Simulation summary

the reaction HfCp2N* → HfCp2* + N* on Hf/N-terminated HfN(100) | rev-vdW-DF2 (remark: this method missed its lab check; an adsorbate's ring lies on the surface, and has nearly left its metal; the barrier may be far too high, as the path may not begin at the reactant's lowest pose) | E_TS − E_IS, with the adsorbed reactant as initial state 2.67 eV
thermal ALD of Co on Co(0001) using Co(acac)2 and Si2H6, doses: 10 Pa for 2 s then 100 Pa for 10 s, with 5 s purges, acac: acetylacetonate | a mean-field microkinetic model on r²SCAN+rVV10//rev-vdW-DF2 (worse than guessing on published processes) (remark: this model missed its lab check; the model has no sink for the precursor's carbon, so any that stays limits growth; the precursor may be bound too weakly, as this method favours another spin; saturation is unsure, as dense layers rebuild the surface; no growth of Co, with solid SiC favoured; that may be false, as this functional puts deposition too far uphill) | net number of Co atoms deposited per unit area per cycle at 200 °C 0.00 atoms/nm²
SiI2OCH(CH2N(CH3)2)(CH3)* → dmap* + SiI2* over NiSi(010), Ni/Si termination, axes b < a < c, dmap: 1-dimethylamino-2-propoxide | harmonic transition-state theory on rev-vdW-DF2 (remark: this method missed its lab check on barriers; the surface itself rearranges) | log10(k_f/s⁻¹) at 200 °C 8.2 | log10(k_f/s⁻¹) at 300 °C 9.0 | log10(k_f/s⁻¹) at 400 °C 9.6 | log10 of the backward rate constant in site⁻¹ s⁻¹ at 300 °C and unit coverages 4.2
gas-phase dissociative ionization e⁻ + YCl2(NMe2) → YCl(NMe2) + Cl⁺ + 2 e⁻ | PBE0-D3(BJ)//ωB97X-D3(BJ) (remark: not checked against measurements) | thermochemical reaction threshold ΔE(0 K) 18.32 eV
amorphous oxide with a metal composition of In:Ga:Zn = 1:4:1, Ga atom (bonded to 4 O and 1 H; to 5 O without the defect; 1.93 Å from the defect) at an O vacancy holding one H (charge -1; as H on metal; the missing O was bonded to 1 In and 2 Ga; nearest metals Ga at 1.8 Å, Ga at 2.0 Å, In at 2.5 Å, Zn at 3.3 Å and Ga at 3.4 Å) | LAK on r²SCAN geometries (remark: such values missed their lab check; a learned potential made the glass; it may ionize in a larger cell; metals trap two of the electrons, and in HSE06 such forms are almost never as stable as charge +1; the sign means little, as η is near 1) | nuclear quadrupole coupling constant C_Q of ⁷¹Ga -19.3 MHz
germanium (100)-(2×1) surface, dimer dangling bonds each saturated by one H, reaction Ge-H* + SiH2Cl2 → Ge-SiH2Cl* + HCl (ligand exchange on a hydrogen-ended surface), lateral cell area of 1.28 nm² | RPBE//r²SCAN+rVV10 (remark: not checked against measurements) | E_a (relative to the adsorbed state) 1.84 eV | transition-state energy relative to the separated reactants 2.10 eV | energy barrier of the reverse surface reaction, from adsorbed products 1.15 eV | ΔE‡_overall, largest rise from any state to a subsequent one, desorption step included 2.10 eV
a-InZnO (In:Zn = 2:1), O atom (neighbours In at 2.03 Å (which has 4 O), In at 2.05 Å (4 O), In at 2.17 Å (6 O); 2.59 Å from the defect) at an O vacancy (charge +2; the missing O was bonded to 4 In; nearest metals In at 2.4 Å, In at 2.5 Å, In at 2.5 Å, In at 2.7 Å and Zn at 3.5 Å) | r²SCAN with half a core hole (remark: such values missed their lab check; a learned potential made the glass) | ΔE_onset (O K-edge XAS, relative to the same atom without the defect) -0.31 eV | O K-edge XANES centroid shift (same atom, with defect minus without) -0.12 eV
aqueous conversion of [WO3(C6H5O3)(OH)]²⁻ (distorted octahedral, singlet, ligand bound by 1 carbonyl O and 1 phenolic O) to [WO2(C6H5O3)(OH)3]²⁻ (octahedral, singlet, ligand bound by 1 phenolic O), balanced by liquid water; ligand, in any protonation state: maltolate | r²SCAN-D4/SMD//B3LYP-D4 with no outer waters (remark: not checked against measurements) | standard free energy change ΔG° at 25 °C 24.3 kJ mol⁻¹
substitutionally Al-doped MgZnO2 (Pmc21), Al_Zn on 3.12% of the Zn sites, 6.6×10²⁰ cm⁻³, non-SOC calculation, ordered alloy host at its undoped r2SCAN lattice constants, periodic neutral impurity array | TASK on r²SCAN geometries (remark: the same calculation in HSE06 missed its lab check) | theoretical shift in band-gap energy when the undoped host is given as many electrons, balanced by a uniform positive background charge -0.048 eV | absorption-edge blueshift for the pristine host with as many added electrons and a uniform compensating background 0.652 eV | optical effective mass m*_opt of the dopant-free host with as many extra electrons and a uniform neutralizing background 0.456 m_0 | unscreened ħω_p (undoped host, same electron count, jellium background) 1.41 eV
ferroelectric orthorhombic hafnium dioxide, O self-interstitial (O_{i}), spin state with total moment 0 μB for defect charge 0 and 1 μB for defect charge -1 | HSE06 + one-dimensional multiphonon theory (remark: a lower electronic state was found; one charge is never the lowest (negative U); from an extrapolated curve; such values missed their lab check badly, and real capture can be far faster) | direct non-radiative multiphonon capture cross-section for electrons at 300 K, defect initially in charge state 0 3.2e-16 cm² | direct non-radiative multiphonon capture cross-section for electrons at 150 K, defect initially in charge state 0 3.3e-16 cm² | direct non-radiative multiphonon capture cross-section for electrons at 450 K, defect initially in charge state 0 3.2e-16 cm² | direct multiphonon electron capture coefficient at 300 K for the defect in charge state 0 2.7e-09 cm³/s | local Arrhenius activation energy of the electron-capture cross-section σ_n at about 300 K, trap charge 0 before capture 0.00 eV
near-interface oxygen interstitial in a-HfO2/ML-MoS2, 0.0 Å into the monolayer MoS2 from interface 2, bonded to 1 Hf + 1 S at charge 0, bonded to 1 Hf + 1 S at charge -2 | HSE06+D3(BJ) (remark: one site in one model; a metastable level; includes a wider rearrangement of the stack; not converged with the cell's size; this method missed its lab check) | trap level E_t(0/-1) measured from E_V of the MoS2 monolayer 2.03 eV | (0/-1) charge transition level relative to the monolayer MoS2 CBM, measured downward 0.09 eV | E(0/-1) − E_V, with E_V of amorphous HfO2 2.94 eV | CTL (0/-1) depth below the a-HfO2 CBM 2.61 eV | trap level E_t(-1/-2) measured from E_V of the MoS2 monolayer 1.94 eV | (-1/-2) charge transition level relative to the monolayer MoS2 CBM, measured downward 0.18 eV
adsorbate-free Ir(111), band of the C-C stretch of CH bonded to two C and Ir (mixed with the C-C stretch of C bonded to three C; one mode per cell) at the reacting site after the step Pt(MeCp)Me3 → Pt(MeCp)Me2* + Me*, A_cell = 1.0 nm² | r²SCAN+rVV10 (remark: such values missed their lab check in r2SCAN+rVV10; other bonds also changed, which the equation doesn't show; the product may have lower forms) | ω_harm 1323 1/cm
surface reaction RuCl4* → RuCl3* + Cl* on CsCl-type RuSi (110), Ru/Si-terminated, carrying 12.3 H per nm² beforehand, lateral cell area: 0.97 nm² | harmonic transition-state theory on RPBE//rev-vdW-DF2 (remark: the saddle has no imaginary mode on a rigid slab; the layer rearranges into a higher form than its reference, and a lower one may exist; may be too fast, as any rise to the separated fragments isn't counted) | log10(s_r) at 300 °C, with s_r the reactive sticking coefficient without blocking by the layer -7.3
cobalt aluminide (space group No. 221), shear plane (001), shear direction [100], remaining stresses zero | r2SCAN (remark: run without spin, though a magnetic state lies lower at the highest stress) | stiffness of the softest long-wavelength acoustic mode at a shear strain of 24.5% 20.1 GPa
atomic O adsorbed on Si-terminated Mo3Si(110) precovered with 17.7 Si per nm², 1.35 nm² cell | RPBE//rev-vdW-DF2 (remark: the same calculation in rev-vdW-DF2 missed its lab check on clean surfaces; the search may have missed a lower arrangement of the layer) | formation energy relative to H2O(g) and H2(g) -1.12 eV | ΔE_ads relative to the clean surface (positive = weaker adsorption) -0.87 eV
breaking of the Si-N bond by HF2⁻(aq) in SiN_x modeled as the cluster SiF3-N(SiH3)2, A-type (associative) path, +1 explicit H2O, 1 M etchant | r²SCAN-D4/SMD//B3LYP-D4 (remark: this method missed its lab check; with so few waters the separated reactants lie too high, so the etchant seems too reactive) | ΔG of the reactant complex vs. separated reactants (25 °C) 33.2 kJ mol⁻¹ | free energy of intermediate 1 (adduct) at 25 °C with respect to the separated reactants -25.8 kJ mol⁻¹ | ΔG(isolated reactants → TS2) at 25 °C (Si-O formation and 2 H transfers in TS2) 18.1 kJ mol⁻¹ | second-intermediate free energy referenced to the free reactants (adduct, 25 °C) -33.2 kJ mol⁻¹ | ΔG(TS3, Si–N cleavage) vs. separated reactants at 25 °C -32.9 kJ mol⁻¹ | G(product complex) − G(separated reactants) at 25 °C -73.6 kJ mol⁻¹